underdense amorphous InGaZnO₄ of density 5.24 g/cm³, O atom (bonded to 1 In and 2 Ga; 2.57 Å from the defect) at an O vacancy holding two H (charge 0; as two H on metals; the missing O was bonded to 2 Ga and 1 Zn; nearest metals Ga at 1.7 Å, Ga at 1.9 Å, Zn at 3.4 Å, In at 3.9 Å and Ga at 4.1 Å) | HSE06 on r2SCAN geometries (remark: such values missed their lab check; a learned potential made the glass) | nuclear quadrupole coupling constant C_Q of ¹⁷O 6.33 MHz